Simulation summary

compound, case, theory, remark, core-level Ga 2p binding-energy shift (relative to its element's mean in the defect-free film) [eV]
underdense amorphous InGaZnO4 of density 5.53 g/cm³, "Ga atom (neighbours O at 1.80, 1.82 and 1.95 Å; H at 1.59 Å; nearest metal Zn at 3.00 Å; 1.59 Å from the defect) at an O vacancy holding one H (charge -1; as H on metal; the missing O was bonded to 1 Ga and 2 Zn; nearest metals Ga at 1.8 Å, Zn at 2.1 Å, Zn at 2.6 Å, In at 2.9 Å and Ga at 3.1 Å)", HSE06 ΔSCF on r²SCAN geometries, "not checked against measurements; a learned potential made the glass; the structure isn't a minimum in HSE06; it may ionize in a larger cell; metals trap two of the electrons, and in HSE06 such forms are almost never as stable as charge +1; includes a lasting rearrangement of the glass; without the cell's charged background, about 0.2 eV higher per unit of positive charge", -0.16